Computed values

compound  space group  theory  remark  average volume per atom [Å3/atom]
Y2S2Se  Immm, orthorhombic  r²SCAN  -  27.6
ZnBaOTe  P6_3mc, hexagonal  PET-OMAD-S (machine-learned potential)  -  25.1
Nd2PtCu  Amm2  r²SCAN  -  24.1
MnFeAuC  P2/m  PET-OMat-S (machine-learned potential)  -  11.8
TaTi3N  Pm-3m, cubic  SevenNet-0 (machine-learned potential)  -  14.5
ordered Sr0.5Ca0.5Te  P4/mmm, tetragonal  GGA-PBEsol  -  33.8
Al3Ga2PAs4  Imm2  PET-OMat-S (machine-learned potential)  -  23.1
CuMoHf2  P4/mmm, tetragonal  rev-vdW-DF2  -  17.4
Bi2SnZn  I-42d, tetragonal  HISS  -  34.1
AlCdAsSe  R3m, rhombohedral  DFT-LDA  -  24.4
Au2GeS3  Cc, monoclinic  vdW-DF-C09  -  21.3
ZrAlCN  R3m, rhombohedral  r²SCAN  -  11.0
Al2GaInP4  R3m, rhombohedral  SevenNet-0 (machine-learned potential)  -  22.1
YMg6Ca  P4/mmm, tetragonal  PET-MAD-S 1.6 (machine-learned potential)  -  26.3
WInN3  P2_1/m, monoclinic  r²SCAN  doubtful: the cell may not be fully relaxed  15.3
GaIn3SbAs3  Amm2, orthorhombic  HSE12  -  28.3